Within r2SCAN meta-GGA, an O atom (neighbours Ga at 1.85 Å (which has 3 O), Zn at 2.04 Å (5 O), Zn at 2.06 Å (4 O), Zn at 2.09 Å (4 O); 2.77 Å from the defect) at an O vacancy (charge +1; the missing O was bonded to 2 In and 1 Ga; nearest metals Ga at 1.9 Å, In at 1.9 Å, In at 2.5 Å, Zn at 3.2 Å and In at 3.5 Å) in amorphous InGaZnO4 of low density (5.53 g/cm³) (remark: a learned potential made the glass; this form is never the stable one in HSE06) is found to have an integrated s spin density within the atom's PAW sphere of 0.006 electrons and an on-site p spin magnetisation within the PAW radius of 0.067 electrons.